formula, theory, remark, result
migration of N along a Σ3 [1-10](112) symmetric tilt grain boundary in fcc-Cu, RPBE, the same calculation in r2SCAN missed its lab check, "activation energy including any defect formation (along [1-10]) 0.32 eV; activation energy in the easiest direction minus the bulk's -0.54 eV; activation energy in the easiest direction minus the bulk's, plus the segregation energy -0.83 eV"
boundary diffusion of P in fcc Rh along the Σ11 (113)[1-10] symmetric tilt boundary, r2SCAN meta-GGA, this method missed its lab check, "activation energy including any defect formation (along [1-10]) 2.14 eV; activation energy including any defect formation (along [33-2]) 2.43 eV; activation energy in the easiest direction minus the bulk's 0.07 eV; activation energy in the easiest direction minus the bulk's, plus the segregation energy -0.72 eV"